## monoclinic hafnia (P2₁/c, No. 14), complex formed by a silicon substitutional on hafnium and copper at an interstitial site (Si_{Hf}–Cuᵢ), charge +2, spin 1/2, about C1 symmetry, nucleus: O with 1 Si at 1.84 Å, 1 Cu at 1.91 Å and 2 Hf at 2.40 to 2.42 Å, 1.91 Å from the atom with the most spin
r2SCAN on HSE06 geometries results
remark: in a test radical the isotropic part was over 25% off the all-electron value
isotropic hyperfine parameter a for ¹⁷O: -35.4 MHz
uniaxial hyperfine constant b of the oxygen-17 nucleus (A∥ = a + 2b): -20.8 MHz

## monoclinic zirconium dioxide (P2₁/c, No. 14), complex formed by a hafnium substitutional on zirconium and a silicon substitutional on zirconium (HfZr–SiZr), charge -1, spin 1/2, about C1 symmetry, nucleus: O with 3 Zr at 2.08 to 2.14 Å, 2.84 Å from the atom with the most spin
DD-PBE0 on HSE06 geometries results
isotropic hyperfine parameter a for ¹⁷O: -38.5 MHz
uniaxial hyperfine constant b of the oxygen-17 nucleus (A∥ = a + 2b): -3.81 MHz
¹⁷O NQCC: 0.85 MHz
integrated spin magnetization in the atom's Voronoi volume: 0.046 electrons

## ordered Hf₀.₅Zr₀.₅O₂ (Pc, No. 7), complex formed by a fluorine substitutional on oxygen and a strontium substitutional on hafnium (FO–SrHf), polar orthorhombic phase, Hf and Zr in alternate (001) planes, charge 0, spin 1/2, on the O site with 2 Hf and 1 Zr at a mean 2.11 Å, about C1 symmetry, nucleus: O with 2 Hf at 2.12 to 2.19 Å, 1 O at 2.26 Å and 1 Zr at 2.26 Å, with the most spin
DFT-HSE06 results
remark: this charge is never the stable one; the defect's images may have set the spin's place
isotropic hyperfine parameter a for ¹⁷O: -60.0 MHz
uniaxial hyperfine constant b of the oxygen-17 nucleus (A∥ = a + 2b): -81.8 MHz
¹⁷O NQCC: -7.59 MHz
EFG asymmetry parameter η: 0.06
integrated spin magnetization in the atom's Voronoi volume: 0.509 electrons
s-orbital spin population in the atom's PAW sphere: 0.011 electrons

## alpha-quartz silicon dioxide, complex formed by a gallium substitutional on silicon and a germanium substitutional on silicon (GaSi–GeSi), charge 0, spin 1/2, about C1 symmetry, nucleus: O with 1 Si at 1.62 Å and 1 Ge at 1.71 Å, 2.8 Å from the atom with the most spin
DD-PBE0 on HSE06 geometries results
remark: HSE06, which gave the structure, may spread the hole too far
isotropic hyperfine parameter a for ¹⁷O: -0.76 MHz
uniaxial hyperfine constant b of the oxygen-17 nucleus (A∥ = a + 2b): -4.80 MHz
¹⁷O NQCC: -7.19 MHz
integrated spin magnetization in the atom's Voronoi volume: 0.022 electrons

## corundum (aluminum oxide), complex formed by a carbon substitutional on oxygen and an yttrium substitutional on aluminum (CO–YAl), charge +1, spin 1/2, about C1 symmetry, nucleus: O with 3 Al at 1.83 to 2.12 Å and 1 Y at 2.22 Å, 2.57 Å from the atom with the most spin
DD-PBE0 on HSE06 geometries results
remark: a lower, rearranged state exists
isotropic hyperfine parameter a for ¹⁷O: -16.8 MHz
uniaxial hyperfine constant b of the oxygen-17 nucleus (A∥ = a + 2b): -6.94 MHz
¹⁷O NQCC: 2.80 MHz
integrated spin magnetization in the atom's Voronoi volume: 0.043 electrons

## zircon-type hafnium orthosilicate, nickel substitutional on hafnium (NiHf), charge -2, spin 1, about C2v symmetry, nucleus: O with 1 Si at 1.61 Å, 1 Hf at 2.16 Å and 1 Ni at 2.20 Å, 2.2 Å from the atom with the most spin, mean of 2 alike
DD-PBE0 on HSE06 geometries results
isotropic hyperfine parameter a for ¹⁷O: -13.4 MHz
uniaxial hyperfine constant b of the oxygen-17 nucleus (A∥ = a + 2b): -2.14 MHz
integrated spin magnetization in the atom's Voronoi volume: 0.017 electrons